With GGA-PBEsol, we obtain for the (100) facet of orthorhombic In2GaAs3 (indium gallium arsenide) (Imm2) (6.3 Å film) a VBM depth below vacuum of 4.9 eV. With r²SCAN, we obtain for the point defect Ga_In in a sheet of BiInSe3 (bismuth indium selenide) (under -0.8% of biaxial strain in its plane, 1 in 7) (remark: doubtful) a VBM depth below vacuum of 6.3 eV. With r²SCAN, we obtain for the (10-10) surface of wurtzite InN (P63mc) (9.2 Å film) a VBM depth below vacuum of 5.3 eV. With GGA-PBEsol, we obtain for the (100) facet of tetragonal LaCuOSe (lanthanum copper oxyselenide) (P4/nmm) (6.0 Å film) a VBM depth below vacuum of 3.4 eV. Calculations on the (010) facet of orthorhombic GeSiO4 (Cmmm) (9.2 Å film) with PBE+D3(BJ) yield a VBM depth below vacuum of 7.5 eV. Calculations on the neutral point defect V_Se in a sheet of GaSe (gallium monoselenide) (under -0.8% of biaxial strain in its plane, 36-atom cell) with revPBE+D3(BJ) yield a VBM depth below vacuum of 5.4 eV. With GGA-PBE, we obtain for a nanosheet of Hf2ZrS6 (hafnium zirconium sulfide) a VBM depth below vacuum of 6.2 eV. Calculations on the (110) facet of tetragonal Sc2GaN3 (scandium gallium nitride) (I4/mmm) (4.4 Å film) with GGA-PBEsol yield a VBM depth below vacuum of 3.8 eV.